The band of the symmetric Ru-F stretch of F bonded to three Ru (one mode per cell) at the reacting site before the step F* + BF2* → BF3 (earlier: BF3 dissociates at its bond to F) on clean Ru(0001) surface (1.0 nm² cell) was studied in rev-vdW-DF2, where its mean length of the stretching bonds equals 2.263 Å.
Within B2GP-PLYP-D3(BJ)//ωB97X-D3(BJ), the gas-phase dissociative electron attachment e⁻ + Ru(allyl)2 → Ru(allyl) + allyl⁻ (remark: not checked against measurements; a ground state's spin is unsure) is found to have a thermochemical threshold energy at 0 K of 2.87 eV.
the surface reaction Si3H8_ads → SiH3SiHSiH3_ads + H_ads on NiSi(010) terminated by both Ni and Si atoms (axis convention b < a < c) was studied in harmonic transition-state theory on r2SCAN+rVV10//rev-vdW-DF2 (remark: the same calculation in rev-vdW-DF2 missed its lab check on barriers; an adsorbate has partly split; further bonds break past the saddle), where its log10 of the forward rate constant in s⁻¹ (200 °C) equals 11.1, its log10 of the forward rate constant in s⁻¹ (300 °C) equals 11.4 and its log10 of the forward rate constant in s⁻¹ (400 °C) equals 11.7.
a free-standing (001) slab of tetragonal (P42/nmc) ZrO2 with 6 cation layers (indexed on a 3.6 × 3.6 × 5.2 Å cell, with 2 × (O added as a peroxide) on each face per 26 Å² cell) was studied in HSE06 on r2SCAN+rVV10 geometries (remark: not checked against measurements), where its surface energy (mean of both faces, relative to the crystal and free O2 at 0 K) equals 1.98 J/m2, its energy relative to the bulk monoclinic (P21/c) phase and free O2 at 0 K equals 627.5 meV per cation, its energy of the crystal that it was cut from relative to the bulk monoclinic (P21/c) phase equals 95.3 meV per cation, its energy change from the bare film (per O added as a peroxide, taking up O2, negative if favorable) equals 0.570 eV, its magnitude of the difference between its faces' vacuum levels equals 0.00 eV and its change in ionisation energy from the bare film (from the bulk band edge, mean of both faces) equals 0.27 eV.
Within r2SCAN+rVV10, an isolated slab with 8 metal-atom layers built from bulk ferroelectric Pca21 Hf0.5Zr0.5O2 in the (011) orientation (polar axis c, Hf and Zr in alternate planes, 1×2 cell, with 1 × (OH⁻ added on the positive face and H⁺ added on the negative face) per 75 Å² cell) (remark: not checked against measurements) is found to have a mean bond length of O bound to 2 cations (at the polarization's positive face) of 2.00 Å, a mean Bader charge of O bound to 2 cations (at the polarization's positive face) of -1.26 e, a mean bond length of O bound to 3 cations (at the polarization's positive face) of 2.13 Å, a mean Bader charge of O bound to 3 cations (at the polarization's positive face) of -1.31 e, a mean bond length of O bound to 4 cations (at the polarization's positive face) of 2.20 Å and a mean Bader charge of O bound to 4 cations (at the polarization's positive face) of -1.36 e.
Chlorine at an interstitial site in Al3Ni5 (space group Cmmm, orthorhombic) (with the a axis shorter than b) was studied in PBEsol (remark: not checked against measurements; a host atom left its site as it relaxed; may not be converged with the cell's size), where its formation energy relative to that of Cl's most stable site (extreme Ni-rich limit, where a native defect costs no energy) equals 2.15 eV, its formation energy relative to that of Cl's most stable site (extreme Al-rich limit, where a native defect costs no energy) equals 1.94 eV and its formation energy relative to that of Cl's most stable site (chemical potentials midway between their two extremes) equals 1.86 eV.
The reaction [S]* + Ru(tmm)(CO)3 → [S]Ru(tmm)(CO)2* + CO (Ru(tmm)(CO)3 = tricarbonyl(trimethylenemethane)ruthenium) at a full inhibitor layer of butanethiol (bound by BuSH → C4H9* + S* + ½ H2; 2.7 per nm²) on clean W(110) surface (1.48 nm² cell) was studied in r2SCAN+rVV10 (remark: not checked against measurements), where its reaction energy (from the separated reactants to the adsorbed products) equals -0.03 eV and its reaction energy (from the separated reactants to the separated products) equals 0.83 eV.
Within harmonic transition-state theory on r2SCAN+rVV10//rev-vdW-DF2, SiHN(CH3)2* → SiN(CH3)2* + H* on Si-terminated TiSi(210) (b < c < a) (remark: the same calculation in rev-vdW-DF2 missed its lab check on barriers) is found to have a log10 of the forward rate constant in s⁻¹ (200 °C) of 7.3, a log10 of the forward rate constant in s⁻¹ (300 °C) of 8.3, a log10 of the forward rate constant in s⁻¹ (400 °C) of 9.1 and a log10 of the backward rate constant in s⁻¹ (300 °C, per site at unit coverages) of 10.1.
Within RPBE, the CsCl-type NiAl(110) / 4 atomic planes of W2N (fcc metal with ordered N in half of its octahedral holes)(001) / CsCl-type NiAl(110) junction (listed from the bottom up, matched at 3:2:3 surface cells, strained by up to 3.7%, each crystal's close-packed rows turned from the last one's by 11° then 11°) (remark: the same calculation in r2SCAN missed its lab check; an idealized interface) is found to have a work of adhesion (between the W2N and the upper NiAl) of 2.25 J/m².
wurtzite AlN with Zn on 8.33% of the cation sites and Hf on 8.33% of the cation sites ((0001) film at -1% biaxial strain, one quasi-random Al40Zn4Hf4N48 cell, single domain) was studied in r2SCAN+rVV10 (remark: not checked against measurements), where its piezoelectric constant e33 equals 1.57 C/m², its piezoelectric constant e31 equals -0.72 C/m², its piezoelectric constant e15 equals -0.39 C/m² and its piezoelectric constant e31,f of a clamped film equals -1.26 C/m².
The reaction Si-CH3 + HF → Si-F + CH4 of one molecule with one Si-CH3 bond in amorphous SiCN:H with a hydrogen content of 39 at.% (simulation cell Si36N22C28H54) (at one 1.85 Å bond picked for a low product, with the attacked Si bonded to 2 N and 2 C, and the leaving C to 3 H and 1 Si at angles of 108°, 110° and 114° to the bond, in the product) was studied in r2SCAN+rVV10 (remark: the glass is a bond-switching model), where its Bader charge of the attacked Si equals 3.08 e and its Bader charge of the molecule's F equals -0.88 e.
The reaction AlCl3* → Al vacancy + AlCl3(g) at a top Al atom (originally bonded to 5 F) on α-AlF3(01-12) at its fivefold site (1.92 nm² cell) was studied in ωB97M-V//r2SCAN+rVV10 (remark: not checked against measurements; a state may be metastable), where its desorption energy of the etch product equals 3.00 eV.
a single copper atom supported on bare m-HfO2(-111) (unreacted with the surface) was studied in HSE06+D3(BJ)//r2SCAN+rVV10 (remark: the same calculation in r2SCAN+rVV10 missed its lab check), where its binding energy against the free atom (positive if bound) equals 1.29 eV.
Within rev-vdW-DF2, adsorbed COS on bare Co(0001) (coverage 1.19 per nm², reacted: split into CO (on Co) and S (on Co), 1 S-C bond opened) (remark: the same calculation in r2SCAN+rVV10 missed its lab check; other products may be lower) is found to have a reactive adsorption energy from the gas (negative if exothermic) of -3.24 eV.
Sodium at the silicon position in beta-CSi was studied in DD-RSH-CAM, where its distance from the Na atom to its nearest neighbour, C (charge 0) equals 2.20 Å, its displacement of the Na atom from the lattice site (charge 0) equals 0.01 Å, its distance from the Na atom to its nearest neighbour, C (charge -1) equals 2.18 Å, its displacement of the Na atom from the lattice site (charge -1) equals 0.08 Å, its distance from the Na atom to its nearest neighbour, C (charge -2) equals 2.17 Å and its displacement of the Na atom from the lattice site (charge -2) equals 0.07 Å.
hexafluoroacetylacetone (enol) adsorbed on bare Mo(110) (coverage 0.89 per nm², intact) was studied in r2SCAN+rVV10, where its net Bader charge on the adsorbate equals -1.72 e and its work function change on adsorption equals -0.12 eV.
An In atom (bonded to 6 O at 2.10 to 2.52 Å) in In2O3 in the amorphous phase (defect-free, quenched sample 1) was studied in r2SCAN with semicore states (remark: such values missed their lab check, which had only other elements; a learned potential made the glass), where its quadrupole coupling C_Q of ¹¹⁵In equals 295 MHz.
Within PBEsol, wurtzite Al0.83Sc0.17N with Lu on 16.7% of the cation sites (stress-free, one quasi-random Al32Sc8Lu8N48 cell) (remark: not checked against measurements) is found to have a lattice constant a of 3.293 Å and a lattice constant c of 5.041 Å.
Boron at an interstitial site in RhSi (space group Pnma, orthorhombic) (most stable site, B taken from α-rhombohedral B) was studied in r2SCAN+rVV10 on rescaled r2SCAN geometries (remark: not checked against measurements), where its solution energy (without zero-point energy) equals 1.40 eV.
SiH2N(C(CH3)(NCH(CH3)2))(CH(CH3)2)* decomposition to SiH2* and iPr-amd* on CoSi2(110) with Co/Si termination (iPr-amd: N,N'-diisopropylacetamidinate) was studied in harmonic transition-state theory on r2SCAN+rVV10//rev-vdW-DF2 (remark: the same calculation in rev-vdW-DF2 missed its lab check on barriers; the barrier may be too low, as DFT didn't follow the whole path), where its log10 of the forward rate constant in s⁻¹ (200 °C) equals 7.0, its log10 of the forward rate constant in s⁻¹ (300 °C) equals 8.1, its log10 of the forward rate constant in s⁻¹ (400 °C) equals 8.8 and its log10 of the backward rate constant in s⁻¹ (300 °C, per site at unit coverages) equals 4.3.
Within HISS, F on O's site in amorphous In-Ga-Zn oxide (In:Ga:Zn = 2:1:1) (at an O site originally bonded to Ga at 1.86 Å, Ga at 1.88 Å, Zn at 2.10 Å, In at 2.14 Å) (remark: a learned potential made the glass; not checked against measurements; one site in one model) is found to have a reaction energy of filling the O vacancy (negative if favourable) (from ½F2, charge 0 when empty and +1 when filled, Fermi level at the conduction band minimum) of -4.19 eV and a reaction energy of filling the O vacancy (negative if favourable) (from ½F2, charge +2 when empty and +1 when filled, Fermi level at the conduction band minimum) of -5.13 eV.
Within r2SCAN-D4/SMD//B3LYP-D4, the aqueous cleavage of the Zn-O bond of Zn(OH)(H2O)2-OZn(OH)(H2O)2 (a cluster model of an oxide of In, Ga, Zn or Sn, such as IGZO or ITO) by H2SO4 (3 further explicit waters, etchant at 1 mol/L, its parts already together, an alternative to the lowest path found, a path on which the metal first binds the new group) (remark: this method missed its lab check; the metal has fewer neighbors than in many solids, so may react far more easily than its film; the metal may hold too few waters; ωB97M-V's barriers on metals are below measured ones; forms with a further bridge, which can be much lower, were left out) is found to have a Gibbs energy barrier at 25 °C (largest rise from the reactants or any minimum reached first) of 50.2 kJ/mol.
An O atom (bonded to 2 In, 1 Ga and 1 Zn; to 1 In, 1 Ga and 1 Zn without the defect; 2.84 Å from the defect) at interstitial H (charge -1; as H on metal; nearest metals Ga at 1.6 Å, Zn at 2.9 Å, Ga at 3.2 Å, In at 3.2 Å and Ga at 3.3 Å) in InGaZnO4 in the amorphous phase was studied in r2SCAN (remark: not checked against measurements; a learned potential made the glass; usually not the lowest form at this charge; without the cell's charged background, about 0.2 eV higher per unit of positive charge; with the core hole its sign may differ), where its initial-state O 1s binding-energy shift (relative to its element's mean in the defect-free film) equals -0.35 eV and its initial-state O 1s binding-energy shift (relative to the same atom without the defect) equals -0.20 eV.
the surface reaction hfac(ads) + NH3(ads) → Hhfac(ads) + NH2(ads) on Ir(111) (Hhfac: hexafluoroacetylacetone (enol), hfac: hexafluoroacetylacetonate) was studied in rev-vdW-DF2 (remark: not checked against measurements), where its reaction energy (each species adsorbed separately) equals 0.27 eV.